DFT results

crystal; symmetry; case; method; result
Al6WMoTi4; C2/m, no. 12; +1.6% uniaxial strain parallel to [010]; r2SCAN+SOC; "N(E) within ~0.4 eV of EF 0.572 states/eV per atom; E_strain 1.699 meV per atom; longitudinal stress in uniaxial tension (+) or compression (−) 2.504 GPa"
NbC; P-62m; -; HSE12; "N(E) within ~0.4 eV of EF 0.314 states/eV per atom; highest phonon frequency at q = 0 for the cell used in the calculation 822.9 1/cm"